SOGGA11 run on In2Sn2BiSb in #6 (remark: doubtful: it includes the strain energy of another functional's geometry) finished: alloy formation enthalpy from the P3m1 parent compounds InSnSb and InSnBi = 1.940 meV/atom
HSE06 run on In4Sn4BiSb3 in #156 (remark: doubtful: it includes the strain energy of another functional's geometry) finished: alloy formation enthalpy from the P3m1 parent compounds InSnSb and InSnBi = 1.234 meV/atom
SOGGA11 run on In4Sn4Bi3Sb in P3m1 (remark: doubtful: it includes the strain energy of another functional's geometry) finished: alloy formation enthalpy from the P3m1 parent compounds InSnSb and InSnBi = 1.359 meV/atom